Neutral O in an interstitial position in In7GaSe7S (space group Pm, monoclinic) (supercell size: 32 atoms, reference: pure elements) was studied in HSE06+D3(BJ) (remark: doubtful: it includes the strain energy of another functional's geometry), where its formation energy E_f equals -2.19 eV.

Within Stillinger-Weber (force field), Cd4S2TeSe (space group I-4, tetragonal) is found to have a compression modulus of 54 GPa.

The neutral Li vacancy in Na2LiTaS4 (space group P-42m, tetragonal) (supercell size: 32 atoms, reference: pure elements) was studied in vdW-DF-cx, where its formation energy E_f equals 3.76 eV.

Within LDA, Br substituting for S (next to 2 Cd and 2 Zn) in Mg2CdZn3S6 (space group Cm) (1 in 12) (remark: doubtful: it includes the strain energy of another functional's geometry) is found to have a ΔE_sub of 1.62 eV.